Computed values

| compound | space group | system | expt. | theory | result |
|---|---|---|---|---|---|
| Ge5Si6Sn5 | Cm | (001) in-plane biaxial strain of +1.5% | - | GGA-PBEsol | lattice constant a 28.40 Å; lattice constant b 4.168 Å; lattice constant c 7.136 Å; density 4.583 g/cm³; mean distance to the nearest neighbour 2.492 Å; shortest distance from Sn to its first shell of neighbours 2.570 Å |
| Ge2ScTaTe2 | P4mm | - | - | GGA-PBEsol | lattice constant a 3.811 Å; lattice constant c 8.346 Å; density 8.579 g/cm³; mean distance to the nearest neighbour 2.807 Å |
| Hf2ZrS6 | C2/m | -3% biaxial strain in the (001) plane | - | PBE+D3(BJ) | lattice constant a 18.19 Å; lattice constant b 3.503 Å; lattice constant c 5.801 Å; density 5.755 g/cm³; mean distance to the nearest neighbour 2.516 Å; shortest distance from S to its first shell of neighbours 2.514 Å |
| ZnSiO3 | Cm | +2% biaxial strain in the (001) plane | unstrained ZnSiO3 (amorphous): density 3.86 g/cm³ (glass) | GGA-PBEsol | lattice constant a 12.18 Å; lattice constant b 2.868 Å; lattice constant c 6.119 Å; density 4.591 g/cm³; mean distance to the nearest neighbour 1.752 Å; shortest distance from Zn to its first shell of neighbours 1.838 Å |